Computed values

GaN, pair made of an interstitial hydrogen atom and a nitrogen interstitial (H<sub>i</sub>–N<sub>i</sub>), charge +1, spin 1/2, about C1 symmetry, nucleus: Ga with 4 N at 1.90 to 1.94 Å, 1.92 Å from the atom with the most spin; hybrid DFT (HSE06); ⁶⁹Ga quadrupolar coupling constant C<sub>Q</sub>: 24.9 MHz; quadrupolar asymmetry parameter η<sub>Q</sub>: 0.87; N↑ − N↓ in the atom's Voronoi cell: -0.004 electrons; PAW-sphere s spin population of the atom: -0.004 electrons; atomic p spin population ρ<sub>p</sub> (PAW sphere): -0.010 electrons; N<sub>d</sub>↑ − N<sub>d</sub>↓ in the atom's PAW sphere: 0.005 electrons
beta-Ga<sub>2</sub>O<sub>3</sub>, zinc atom occupying a gallium lattice site (Zn<sub>Ga</sub>), charge +1, spin 1, on the Ga site with 4 O at a mean 1.84 Å, about Cs symmetry, nucleus: Ga with 4 O at 1.82 to 1.87 Å, 3.22 Å from the atom with the most spin, mean of 2 alike; PBEsol on HSE06 geometries; ⁶⁹Ga quadrupolar coupling constant C<sub>Q</sub>: 20.2 MHz; N↑ − N↓ in the atom's Voronoi cell: -0.001 electrons
InGaZnO<sub>4</sub> [P2/m], pair made of a hafnium atom occupying an indium lattice site and an oxygen interstitial (Hf<sub>In</sub>–O<sub>i</sub>), Ga and Zn ordered in rows, charge +2, spin 1/2, on the In site with 6 O at a mean 2.19 Å, about Cs symmetry, nucleus: Ga with 5 O at 1.86 to 2.22 Å, 2.22 Å from the atom with the most spin; r²SCAN on HSE06 geometries; ⁶⁹Ga quadrupolar coupling constant C<sub>Q</sub>: 22.2 MHz; N↑ − N↓ in the atom's Voronoi cell: -0.001 electrons